DFT results

r2SCAN on r2SCAN+rVV10 geometries predicts that a surface Hf atom (bonded to 6 O, and to Cl of the adsorbate; 2.4 Å below the adsorbate-free surface's top heavy atom) beside reacted HCl (split into Cl (on Hf) and H (on O)) on hydroxylated (1̄11) surface of monoclinic HfO₂ (2.3 terminal OH/nm², 2.3 bridging OH/nm², 2.3 H₂O/nm²) (at a coverage of 0.76/nm²) (remark: other products may be lower) has a Bader effective charge of hafnium in the ground state of 2.62 e and a Bader atomic charge q(Hf) in the core-hole final state, hole charge counted of 2.75 e.